We ran DFT-PBEsol on polar orthorhombic (Pca21) Hf0.5Zr0.5O2 with Ga on 12.5% of the cation sites and compensating vacancies on 3.12% of the O sites (stress-free, one quasi-random Hf14Zr14Ga4O62 cell) (remark: not checked against measurements) and found that its ⟨ε∞⟩ is 5.15. We ran r2SCAN+rVV10 on the tetragonal (P42/nmc) phase of HfO2 doped with Sr on 3.12% of cation sites, with 1.56% of the O sites vacant for charge compensation (clamped to the polar phase's (111) plane at +2% biaxial strain, in its own lowest orientation, one quasi-random Hf31SrO63 cell) (remark: not checked against measurements; the tetragonal cell is distorted, and is tetragonal only on average) and found that its ⟨ε∞⟩ is 4.65.